First-principles data

At the r²SCAN ΔSCF level, C on B's site next to N on B's site in h-BN [P63/mmc] (at the measured lattice, charge -1, atom: N with 1 C at 1.28 Å and 1 B at 1.44 Å, 1.3 Å from the defect) (remark: such values missed their lab check) shows a N 1s core-electron binding energy shift (ΔCEBE) relative to the pristine lattice of -2.25 eV, a N 1s BE shift due to initial-state effects, relative to the perfect lattice of -1.90 eV and a final-state contribution to the N 1s core-level shift relative to the perfect crystal of -0.35 eV.
According to PBEsol ΔSCF on r²SCAN geometries, a nearest-neighbor Hf_Al–Be_Al pair in w-aluminium nitride (charge 0, atom: N with 1 Be at 1.84 Å, 2 Al at 1.87 Å and 1 Hf at 2.00 Å, 1.8 Å from the defect) (remark: such values missed their lab check) has a N 1s core-electron binding energy shift (ΔCEBE) relative to the pristine lattice of -0.32 eV.
According to HSE06 ΔSCF on r²SCAN+rVV10 geometries, an N atom (bonded to 2 N, and to Ti of the surface) of intact adsorbed benzotriazole on pristine anatase TiO2(101) (surface concentration Γ = 0.86 nm⁻²) (remark: not checked against measurements) has a core-level N 1s binding-energy shift (relative to N bonded to 2 N in gaseous benzotriazole) of 0.09 eV.
According to HSE06 ΔSCF on r²SCAN+rVV10 geometries, an N atom (in C4H13N2Si; bonded to 2 C and Si) of the adsorbed product of the step O-H* + SiH(NMe2)3 → O-SiH(NMe2)2* + HNMe2 on hydroxylated m-ZrO2(-111) at a bridging OH coverage of 4.5 nm⁻² (surface concentration Γ = 0.75 nm⁻²) (remark: not checked against measurements; the product may have lower forms) has a N 1s core-level shift (CLS) referenced to N with 2 C and one Si as bonded neighbors in the free tris(dimethylamino)silane (3DMAS) molecule of -0.18 eV.
According to HSE06 ΔSCF on r²SCAN+rVV10 geometries, an N atom (in C2H6N; bonded to 2 C, and to 2 Ga of the surface) of the adsorbed product of the step Hf(NMe2)4 → Hf(NMe2)3* + NMe2* on pristine β-Ga2O3(010) (surface concentration Γ = 0.73 nm⁻²) (remark: not checked against measurements; the surface is metastable, as it has a lower form; the product may have lower forms) has a N 1s binding energy minus that of N bonded to 2 C and one Hf in Hf(NMe2)4 gas of 1.92 eV.
At the PBEsol ΔSCF on r²SCAN+rVV10 geometries level, an N atom (bonded to 2 C and Hf, and to Ga of the surface) of intact adsorbed HfCp(NMe2)3 on clean amorphous InGaZnO4 (surface concentration Γ = 0.86 nm⁻²) (remark: not checked against measurements; one small patch, and a learned potential made the glass) shows a core-level N 1s binding-energy shift relative to N bonded to 2 C and Hf in gaseous HfCp(NMe2)3, a mean over 3 such atoms of 1.14 eV.
At the PBEsol ΔSCF on r²SCAN+rVV10 geometries level, an N atom (bonded to 2 C and Hf; accepting an H bond from O; one of 2 alike) of intact adsorbed HfCp(NMe2)3 on hydroxyl-covered monoclinic HfO2(-111) with OH densities of 2.3 nm⁻² (terminal) and 2.3 nm⁻² (bridging) (surface concentration Γ = 0.76 nm⁻²) (remark: not checked against measurements) shows a core-level N 1s binding-energy shift relative to N bonded to 2 C and Hf in gaseous HfCp(NMe2)3, a mean over 3 such atoms of 0.21 eV.
At the HSE06 ΔSCF on r²SCAN+rVV10 geometries level, an N atom (in C11H24N3Zr; bonded to H, 2 C and Zr) of reacted ZrCp(NMe2)3 (turned into C11H24N3Zr (with H from the slab, on O)) on (0001) surface of β-Si3N4 with OH and NH coverages of 6.0 and 6.0 nm⁻² (surface concentration Γ = 0.67 nm⁻²) (remark: not checked against measurements; the surface is metastable, as it has a lower form; other products may be lower) shows a core-electron binding-energy shift, N 1s, relative to N bonded to 2 C and Zr in ZrCp(NMe2)3 gas, averaged over 3 such sites of 2.38 eV.
At the PBEsol ΔSCF on r²SCAN+rVV10 geometries level, an N atom (in C11H24N3Zr; bonded to 2 C and Zr; accepting an H bond from O; one of 2 alike) of reacted ZrCp(NMe2)3 (turned into C11H24N3Zr (with H from the slab, on O)) on amorphous Al2O3 with 7.2 OH per nm² (coverage 0.45 per nm²) (remark: not checked against measurements; one small patch, and a learned potential made the glass; the surface is metastable, as it has a lower form; other products may be lower) shows a core-electron binding-energy shift, N 1s, relative to N bonded to 2 C and Zr in ZrCp(NMe2)3 gas, averaged over 3 such sites of 0.11 eV.